{"formula": "slab model of the orthorhombic Pca21 HfO2 (101) surface (free-standing, 8 cation layers)", "case": "polar axis [001], Cl-substituted surfaces, 1 O per 36 Å² on each face exchanged for 2 Cl apiece", "xc": "r2SCAN+rVV10", "remark": "not checked against measurements; it may have no barrier to the lower form; only metastable; the k-mesh can miss a band edge", "ionisation energy EI on the P+ side [eV]": 6.35, "ionisation energy at the polarisation's negative face [eV]": 8.42, "electron affinity (positive polarization face) [eV]": 3.53, "electron affinity χ of the negatively poled surface [eV]": 5.59, "theoretical bandgap (counting any surface states) [eV]": 2.82}